Simulation summary

surface step NH3* + I* → NH2* + HI* on the Ni/Si-terminated (111) face of NiSi by optB88-vdW//rev-vdW-DF2 (remark: the same calculation in rev-vdW-DF2 missed its lab check) -> ΔE‡ from the separately adsorbed reactants 1.43 eV
surface reaction O3_ads → O2_ads + O_ads on single-crystal Ni(111) by optB88-vdW//rev-vdW-DF2 (remark: the same calculation in rev-vdW-DF2 missed its lab check; it probably has a faster way to split; no saddle, as the path falls straight to the products) -> peak energy of the proposed reaction pathway with respect to the gaseous reactant -2.58 eV
monoclinic HfO2, Ir_Hf center, M_tot = 3 μ_B at q = +2, M_tot = 2 μ_B at q = +1, metastable state at q = +1 by HISS (remark: the spin is unsure; such values missed their lab check) -> energy released on relaxing charge state +2 from the equilibrium geometry of charge state +1 to its own 0.87 eV, S (q = +2, from the q = +1 geometry) 19, effective phonon frequency ħΩ for charge state +2 in the +2/+1 configuration coordinate diagram 38 meV, energy released on relaxing charge state +1 from the equilibrium geometry of charge state +2 to its own 0.94 eV, S (q = +1, from the q = +2 geometry) 21, effective phonon frequency ħΩ for charge state +1 in the +2/+1 configuration coordinate diagram 37 meV
free pair of neutral nickel and krypton atoms, most stable electronic state found, E = 0 for the dissociated atoms by scalar-relativistic ωB97M-V (remark: not checked against measurements) -> pair interaction energy at an interatomic distance of 1.2 Å 41.36 eV, pair interaction energy at an interatomic distance of 1.3 Å 26.27 eV, pair interaction energy at an interatomic distance of 1.4 Å 16.63 eV, pair interaction energy at an interatomic distance of 1.5 Å 10.46 eV, pair interaction energy at an interatomic distance of 1.6 Å 6.558 eV, pair interaction energy at an interatomic distance of 1.8 Å 2.659 eV
V_O in amorphous In-Ga-Zn-O (In:Ga:Zn = 3:2:1 at. ratio), model 2 (174 atoms/cell), Fermi level at E_C, reservoir ½O2 by HISS (remark: a learned potential made the glass; not checked against measurements) -> minimum formation energy among the sites for charge 0 1.93 eV
hydroxylated anatase-phase TiO2(001) at a terminal OH density of 4.7 nm⁻², etch step *Ti + *OH + HF(g) + NH3(g) → *Ti-F + H2O(g) + NH3(g) (HF turning OH into H2O, with NH3 as the proton's relay), 1.28 nm² slab cell by r2SCAN+rVV10 (remark: not checked against measurements; a barrierless path may exist; a higher saddle may lie on the way; the saddle covers only a later part of the step) -> ΔE‡ relative to the initial state 0.14 eV, transition-state energy relative to the separated reactants -1.70 eV, E_a,overall (largest rise from any state to a later one, incl. desorption) 1.45 eV
clean (110) surface of NiAl, N atom (bonded to 2 C and Al) of intact adsorbed Al(NMe2)3, at a coverage of 1.08/nm² by RPBE ΔSCF on r2SCAN+rVV10 geometries (remark: its lab check passed, but had no case like this; the hole is probably overscreened in this small cell) -> nitrogen 1s electron binding energy below the Fermi level after calibration against a single experimental peak 397.60 eV
amorphous In-Ga-Zn oxide (In:Ga:Zn = 2:3:1), O atom (of those within 4 Å) whose 1s level changes most at an O vacancy holding one H (charge -1; with two electrons trapped on metals) by LAK ΔSCF on r2SCAN geometries (remark: not checked against measurements; a learned potential made the glass; without the cell's charged background, about 0.2 eV higher per unit of positive charge; most sites may ionize in a larger cell; some sites include a lasting rearrangement of the glass; most sites are probably less stable than at charge +1) -> mean O 1s core-level binding-energy shift over 6 sites (relative to the O mean in the defect-free film) -0.26 eV, XPS binding-energy shift of O 1s from the oxygen average in the defect-free film (lowest value among 6 sites) -0.71 eV, O 1s BE shift vs. the defect-free film's O mean (highest of 6 sites) 0.46 eV
bare RuAl(110), C atom (in CF; bonded to F, and to Ru of the surface) of reacted CF3 (split into CF (on Ru) and 2 × F (on Al and Ru)), coverage 1.00 per nm² by RPBE ΔSCF on r2SCAN+rVV10 geometries (remark: its lab check passed, but had no case like this; other products may be lower) -> carbon 1s electron binding energy below the Fermi level after calibration against a single experimental peak 285.83 eV
Cd2Ba3As4 [#12], r²SCAN geometry, b < c < a setting by LAK + Boltzmann transport with a constant mean free path (remark: the same calculation in r2SCAN missed its lab check; without dispersion, so weakly bound layers or chains may lie too far apart; its Fermi surface is small, so slight doping could change this greatly; it has a gap, or nearly one, in some functional, so may be no metal; a component's sign depends on the scattering that is assumed; so anisotropic that a polycrystal's value can lie far from the mean) -> ordinary Hall coefficient R_0 in the weak-field limit at 295 K, averaged over directions (negative for electron-like carriers) 447 ×10⁻¹⁰ m³/C
elementary step HCO* → CO* + H* at the Al/Ir-terminated (110) surface of IrAl by harmonic transition-state theory on rev-vdW-DF2 (remark: this method missed its lab check on barriers) -> 200 °C forward rate constant, log10(k/s⁻¹) 5.7, 300 °C forward rate constant, log10(k/s⁻¹) 7.1, 400 °C forward rate constant, log10(k/s⁻¹) 8.0, log10(k_rev/s⁻¹) at 300 °C, per site at unit coverages -5.0
Si(100)-(2×1), with one H on each dimer atom, reaction MoOF4 → MoOF3* + F* (opening one of the surface's Si-Si bonds), 1.18 nm² cell by rev-vdW-DF2//r2SCAN+rVV10 (remark: not checked against measurements) -> reaction energy from the separated reactants to the adsorbed products -0.33 eV
the reaction SiCl4* → SiCl3* + Cl* on Si-terminated tetragonal MoSi2(112) precovered with 12.1 O per nm², 1.24 nm² cell by optB88-vdW//rev-vdW-DF2 (remark: the same calculation in rev-vdW-DF2 missed its lab check on clean surfaces' barriers; the surface itself rearranges; the layer has a lower arrangement that the search missed; may include a further rebuilding of the surface) -> barrier height from the adsorbed reactant to the transition state 1.32 eV
gas-phase dissociative electron attachment e⁻ + c-C5HF7 → C5F7 (SMILES FC1=[C]C(F)(F)C(F)(F)C1(F)F) + H⁻, parent molecule: 1,3,3,4,4,5,5-heptafluorocyclopentene by B2GP-PLYP-D3(BJ)//ωB97X-D3(BJ) (remark: not checked against measurements) -> 0 K thermochemical limit for the reaction 4.56 eV
aqueous oxidation of the Si-Si bond of Si(OH)3-SiH2BH3⁻ (a cluster model of boron-doped silicon) by peracetic acid, one-step oxidation, [etchant] = 1 M, 3 extra explicit H2O by LC-ωPBE-D3(BJ)/SMD//B3LYP-D4 (remark: this method missed its lab check) -> Gibbs free energy barrier at 25 °C (largest rise from the reactants or any preceding minimum) 117.5 kJ mol⁻¹, log₁₀(k_TST/s⁻¹) per bond (25 °C, [etchant] = 1 M) -7.8
aqueous conversion of [Ag(C2H7NO)(H2O)]⁺ (distorted T-shaped, singlet, ligand bound by 1 alcohol OH and 1 amine N, protonated at coordinated alcohol O) to [Ag(C2H7NO)(H2O)2]⁺ (T-shaped, singlet, ligand bound by 1 amine N, protonated at alcohol O), balanced by liquid water; ligand, in any protonation state: ethanolamine by LC-ωPBE-D3(BJ)/SMD//B3LYP-D4 with no outer waters (remark: not checked against measurements) -> standard Gibbs energy change at 25 °C 11.5 kJ mol⁻¹